Simulation summary

Q: What does r2SCAN give for CoGaHfNi (F-43m, cubic)?
A: The E_form is -0.51 eV atom⁻¹.

Task: estimate the r2SCAN+rVV10 result for BaCaCl₆K₂ (P2₁/c, monoclinic).
Answer: E_form -2.63 eV atom⁻¹

Task: estimate the r2SCAN+U result for Ce₂Cl₃H (C2/m, monoclinic).
Answer: E_form -2.01 eV atom⁻¹

Task: estimate the r2SCAN+rVV10 result for BrCl₂CsSr (P4/mmm, tetragonal).
Answer: E_form -2.54 eV atom⁻¹